Simulation summary

With PET-MAD-S 1.6 (machine-learned potential), we obtain for LaLuO$_{3}$ (lanthanum lutetium oxide) in P6$_{3}$/mmc, No. 194 (pressure: 4 GPa) a relative enthalpy ΔH vs. the R$\bar{3}$c polymorph of 35.74 meV/atom. With WC, we obtain for YAlO$_{3}$ (yttrium orthoaluminate) in I4/mcm, No. 140 (pressure: 2 GPa) a relative enthalpy ΔH vs. the R$\bar{3}$c polymorph of 19.12 meV/atom. With PBEsol, we obtain for Y2O3 in C2/m (at 2 GPa) a relative enthalpy ΔH vs. the R$\bar{3}$c polymorph of -15.14 meV/atom. Calculations on Sc$_{2}$O$_{3}$ (scandium oxide) in C2/m, No. 12 (pressure: 4 GPa) with AM05 yield a relative enthalpy ΔH vs. the R$\bar{3}$c polymorph of 47.44 meV/atom. With MACE-MPA-0 (machine-learned potential), we obtain for LiNbO$_{3}$ (lithium niobate) in C2/m, No. 12 (pressure: 12 GPa) a relative enthalpy ΔH vs. the R$\bar{3}$c polymorph of 74.27 meV/atom. With MACE-MPA-0 (machine-learned potential), we obtain for LaFeO$_{3}$ (lanthanum ferrite) in Imma, No. 74 (pressure: 3 GPa) a relative enthalpy ΔH vs. the R$\bar{3}$c polymorph of -2.14 meV/atom. Calculations on LiNbS$_{3}$ in R3c, No. 161 (pressure: 16 GPa) with PBEsol yield a relative enthalpy ΔH vs. the R$\bar{3}$c polymorph of -112.3 meV/atom.